Computed values

Within r2SCAN+rVV10, a short-circuited TiN(111)/Al0.67Sc0.33N(0001)/TiN(111) capacitor with a wurtzite film and Ti-terminated electrodes (8 cation planes thick, ordered alloy with zigzag chains of the rarer cation, rock-salt TiN strained to fit the film, abrupt single-domain model, with Nb in place of the metal of the electrode's first plane at its top interface, polarized away from the top interface, at the interface that the polarization points away from) (remark: not checked against measurements; the electrode is strained by up to 5.6%) is found to have an interfacial separation (outermost film cations to first electrode plane) of 2.54 Å, an out-of-plane buckling of the electrode's atomic layer adjacent to the film of 0.09 Å, an areal charge density σ of the nearer electrode half from Bader analysis of 5.14 e/nm², an average Bader charge per N atom in the film's outermost N layer of -2.11 e and a Δz_max of the film's N beyond its outermost cations of 0.86 Å.
Within r2SCAN+rVV10, a shorted capacitor of polar (Pca21) HfO2 (111) between Ru(0001) electrodes (6 cation planes thick, hcp Ru strained to fit the film, abrupt single-domain model, polarization counted from cubic fluorite, with 1/2 O added for each outermost cation at its top interface, polarized away from the top interface, at the interface that the polarization points away from) (remark: not checked against measurements) is found to have an interfacial separation (outermost film cations to first electrode plane) of 3.19 Å, an out-of-plane buckling of the electrode's atomic layer adjacent to the film of 0.26 Å, an areal charge density σ of the nearer electrode half from Bader analysis of 5.02 e/nm², an average Bader charge per O atom in the film's outermost O layer of -1.17 e and a Δz_max of the film's O beyond its outermost cations of 2.06 Å.
a shorted capacitor of polar (Pca21) Hf0.5Zr0.5O2 (001) between O-ended IrO2(100) electrodes (8 cation planes thick, ordered alloy, rutile IrO2 strained to fit the film, abrupt single-domain model, polarization counted from cubic fluorite, with 1/2 O added and 1/2 H added for each outermost cation at its top interface, polarized toward the top interface, at the interface that the polarization points toward) was studied in r2SCAN+rVV10 (remark: not checked against measurements; the film reconstructed here), where its interfacial separation (outermost film cations to first electrode plane) equals 1.92 Å, its out-of-plane buckling of the electrode's atomic layer adjacent to the film equals 0.25 Å, its areal charge density σ of the nearer electrode half from Bader analysis equals -1.13 e/nm², its average Bader charge per H atom in the film's outermost H layer equals 0.64 e, its average Bader charge per O atom in the film's outermost O layer equals -1.22 e and its Δz_max of the film's H beyond its outermost cations equals 1.68 Å.
a shorted capacitor of polar (Pca21) Hf0.5Zr0.5O2 (001) between Ti-ended TiN(111) electrodes (8 cation planes thick, ordered alloy, rock-salt TiN strained to fit the film, abrupt single-domain model, polarization counted from cubic fluorite, with 1/2 O removed and 1/2 N added for each outermost cation at its top interface, polarized toward the top interface, at the interface that the polarization points toward) was studied in r2SCAN+rVV10 (remark: not checked against measurements; the film became distorted at an interface; the film reconstructed here), where its interfacial separation (outermost film cations to first electrode plane) equals 2.63 Å, its out-of-plane buckling of the electrode's atomic layer adjacent to the film equals 0.16 Å, its areal charge density σ of the nearer electrode half from Bader analysis equals 6.85 e/nm², its average Bader charge per N atom in the film's outermost N layer equals -1.79 e, its average Bader charge per O atom in the film's outermost O layer equals -1.37 e and its Δz_max of the film's N beyond its outermost cations equals 1.34 Å.
Within r2SCAN+rVV10, a shorted capacitor of monoclinic (P21/c) ZrO2 (001) between Ir(110) electrodes (8 cation planes thick, clamped to the polar phase's lattice, twofold axis a along the polar phase's long axis, fcc Ir strained to fit the film, abrupt single-domain model, at the wider of its two interfaces) (remark: not checked against measurements) is found to have an interfacial separation (outermost film cations to first electrode plane) of 2.65 Å, an out-of-plane buckling of the electrode's atomic layer adjacent to the film of 0.12 Å, an areal charge density σ of the nearer electrode half from Bader analysis of -0.09 e/nm², an average Bader charge per O atom in the film's outermost O layer of -1.19 e and a Δz_max of the film's O beyond its outermost cations of 1.01 Å.
a tetragonal P4mm PbZr0.5Ti0.5O3(001) ferroelectric capacitor with Cr(001) electrodes under short-circuit boundary conditions (17 cation planes thick, ending in PbO, ordered alloy, bcc Cr strained to fit the film, abrupt single-domain model, at the interface that the polarization points toward) was studied in r2SCAN+rVV10 (remark: not checked against measurements), where its interfacial separation (outermost film cations to first electrode plane) equals 2.23 Å, its out-of-plane buckling of the electrode's atomic layer adjacent to the film equals 0.61 Å, its areal charge density σ of the nearer electrode half from Bader analysis equals 2.21 e/nm², its average Bader charge per O atom in the film's outermost O layer equals -1.26 e and its Δz_max of the film's O beyond its outermost cations equals 0.06 Å.
a short-circuited TiN(111)/ZrO2(001)/TiN(111) capacitor with a polar Pca2_1 film and Ti-terminated electrodes (8 cation planes thick, rock-salt TiN strained to fit the film, abrupt single-domain model, polarization counted from cubic fluorite, with 1/2 O removed and 1/2 N added for each outermost cation at its top interface, polarized away from the top interface, at the interface that the polarization points away from) was studied in r2SCAN+rVV10 (remark: not checked against measurements), where its interfacial separation (outermost film cations to first electrode plane) equals 2.77 Å, its out-of-plane buckling of the electrode's atomic layer adjacent to the film equals 0.14 Å, its areal charge density σ of the nearer electrode half from Bader analysis equals 6.67 e/nm², its average Bader charge per N atom in the film's outermost N layer equals -1.79 e, its average Bader charge per O atom in the film's outermost O layer equals -1.39 e and its Δz_max of the film's N beyond its outermost cations equals 1.51 Å.
Within r2SCAN+rVV10, a shorted capacitor of polar (Pca21) Hf0.5Zr0.5O2 (111) between Rh(111) electrodes (6 cation planes thick, ordered alloy, fcc Rh strained to fit the film, abrupt single-domain model, polarization counted from cubic fluorite, with 1/2 O removed and 1/2 F added for each outermost cation at its top interface, polarized away from the top interface, at the interface that the polarization points away from) (remark: not checked against measurements) is found to have an interfacial separation (outermost film cations to first electrode plane) of 2.90 Å, an out-of-plane buckling of the electrode's atomic layer adjacent to the film of 0.21 Å, an areal charge density σ of the nearer electrode half from Bader analysis of -0.72 e/nm², an average Bader charge per F atom in the film's outermost F layer of -0.79 e, an average Bader charge per O atom in the film's outermost O layer of -1.25 e and a Δz_max of the film's F beyond its outermost cations of 0.95 Å.
Within r2SCAN+rVV10, a shorted capacitor of wurtzite Ga0.67Sc0.33N (0001) between Cu(111) electrodes (8 cation planes thick, ordered alloy with zigzag chains of the rarer cation, fcc Cu strained to fit the film, abrupt single-domain model, at the interface that the polarization points toward) (remark: not checked against measurements) is found to have an interfacial separation (outermost film cations to first electrode plane) of 2.39 Å, an out-of-plane buckling of the electrode's atomic layer adjacent to the film of 0.38 Å, an areal charge density σ of the nearer electrode half from Bader analysis of -2.21 e/nm², an average Bader charge per N atom in the film's outermost N layer of -1.64 e and a Δz_max of the film's N beyond its outermost cations of -0.62 Å.